First-principles data

Within PET-MAD-S 1.6 (machine-learned potential), Rb2PbHfSe4 (P-1) (P-1 order) is found to have a GH of 21.47 GPa, a Hill-averaged Young's modulus of 54.01 GPa, a highest Γ-point phonon frequency of the simulation cell of 198.8 cm-1, a total energy with respect to the P2/m-ordered phase of -26.99 meV per atom, a Hill-averaged Poisson ratio of 0.258 and a speed of sound (longitudinal, polycrystalline) of 3.317 km/s.
Within DFT-r2SCAN, orthorhombic lithium neptunium sulfide (Li3NpS4) (#47) is found to have a density of states within about 0.4 eV of the Fermi energy of 0.513 states/eV per atom, a spin polarization near the Fermi level of 71.77 % and a maximum atom-resolved spin moment of 2.776 Bohr magnetons.